Calculations on La,Ga-codoped polar orthorhombic (Pca2_1) ZrO₂ with La on 6.25% and Ga on 6.25% of the cation sites and compensating vacancies on 3.12% of the O sites (unstressed, disorder represented by a single Zr₂₈La₂Ga₂O₆₂ quasirandom cell) with GGA-PBEsol (remark: not checked against measurements; the polar phase is strongly distorted) yield a unit-cell parameter a of 5.260 Å, a lattice parameter b of 5.083 Å and a unit-cell parameter c of 5.113 Å.

Calculations on gaseous Al(PH3)⁻ (triplet, anion of: (phosphine)aluminium) with PBE0-D3(BJ)//ωB97X-D3(BJ) (remark: the singlet is spin-contaminated, so the true gap is probably about twice this) yield a S–T gap E_singlet − E_triplet (without ZPVE) of 0.14 eV.

Calculations on tetragonal (P42/nmc) Hf0.5Zr0.5O2 with Gd on 6.25% of the cation sites and F on 3.12% of the anion sites (stress-free, one quasi-random Hf15Zr15Gd2O62F2 cell) with r2SCAN meta-GGA (remark: not checked against measurements; the tetragonal cell has distorted in this method) yield a shortest edge length of the pseudo-cubic unit cell of 5.114 Å, an intermediate axis length of the pseudocubic unit cell of 5.122 Å and a pseudocubic long-axis length of 5.229 Å.

With GGA-PBEsol, we obtain for the band of the antisymmetric deformation of SiH3 bonded to Ge (4 modes per cell) at the reacting site after the step Si2H6(g) → SiH3* + SiH3* (at two bonded surface atoms (bare Ge and bare Ge)) on Si(110) slab with H atoms on the remaining surface sites (slab model with a cell area of 1.3 nm²) (remark: the product may have lower forms) a mean harmonic wavenumber weighted by IR intensity of 878 cm-1.

Calculations on the reaction O-H* + SiMe2(NMe2)2 → O-SiMe(NMe2)2* + CH4 (first ligand exchange) on hydroxylated α-cristobalite SiO₂(101) with 4.9 single silanols per nm² (1.63 nm² simulation cell) with rev-vdW-DF2//r²SCAN+rVV10 (remark: not checked against measurements) yield an adsorption energy before reaction (negative if bound) of -0.91 eV, a ΔE_rxn from the separated reactants to the separated products of -1.80 eV, an energy change from the separated reactants to the separated products, at the energetically preferred site found of -1.98 eV, a reaction energy ΔE, separated reactants → adsorbed products (before desorption) of -1.95 eV and a desorption energy of the gaseous product of 0.15 eV.

With ωB97M-V//ωB97X-D3(BJ), we obtain for the gas-phase dissociation GeMe3(OSiH3) → GeMe3 + SiH3O (remark: not checked against measurements) a bond cleavage energy at 0 K of 4.79 eV.

With r2SCAN meta-GGA, we obtain for an O vacancy (charge +1; the missing O was bonded to 5 Zn; nearest metals Zn at 2.2 Å, Zn at 2.2 Å, Zn at 2.3 Å, Zn at 2.4 Å and Zn at 2.7 Å) in non-crystalline Ga-Zn oxide of metal composition Ga:Zn = 1:5 (remark: not checked against measurements; a learned potential made the glass; it may ionize in a larger cell; this form is never the stable one in HSE06) a square root of the second central moment of the full EPR spectrum due to In, Ga and H hyperfine interactions of 2.3 mT, an rms width of the whole ESR spectrum from In, Ga and H hyperfine coupling with the dominant nucleus omitted of 1.3 mT and a spin-density participation ratio normalised to a cell of about 150 atoms of 0.087.

Calculations on amorphous indium gallium zinc oxide (In:Ga:Zn = 4:1:1 in atomic ratio) with interstitial fluorine (charge -1, as a fluoride ion, with F bonded to Zn at 2.01 Å, Zn at 2.15 Å, In at 2.26 Å) with r2SCAN meta-GGA (remark: a learned potential made the glass) yield a wavenumber of the highest harmonic normal mode of the defect in a frozen host of 365 cm-1 and a Bader charge of that F of -0.80 e.

With RPBE + a Boltzmann size-effect model, we obtain for A15 Mo3Al (Pm-3n) (averaged over orientations, single crystal with fully diffuse surfaces) (remark: not checked against measurements; its bulk resistivity comes from a calculation that missed its lab check) a resistivity at 295 K for a film thickness of 5 nm of 37.3 uOhm cm, a resistivity at 295 K for a film thickness of 10 nm of 30.0 uOhm cm, a resistivity at 295 K for a film thickness of 20 nm of 26.4 uOhm cm and a resistivity at 295 K for a film thickness of 50 nm of 24.4 uOhm cm.

Calculations on SiCl2CH3(ads) → SiClCH3(ads) + Cl(ads) on Si-terminated TaSi2(10-12) with optB88-vdW//rev-vdW-DF2 (remark: the same calculation in rev-vdW-DF2 missed its lab check) yield a transition-state energy relative to the adsorbed reactant of 0.24 eV.

Calculations on an O atom (bonded to 2 In and 2 Zn at 2.02 to 2.19 Å) in a-InGaZnO₄ at a low density of 5.53 g/cm³ (undefected host, quenched structure no. 7) with LAK on r²SCAN geometries (remark: such values missed their lab check; a learned potential made the glass) yield a NQCC C_Q for ¹⁷O of 1.49 MHz.

Calculations on [V(OH)₃(H₂O)₃] in water (six-coordinate octahedral, total spin 1) with ωB97M-V/SMD//B3LYP-D4 with no outer waters yield a V IAO atomic charge of 1.41 e, an average intrinsic atomic orbital (IAO) charge per OH ligand of -0.60 e, an average net charge per water ligand from IAO population analysis of 0.13 e, a charge of the most positive hydrogen atom in the intrinsic atomic orbital basis of 0.433 e and a V spin population of 2.00.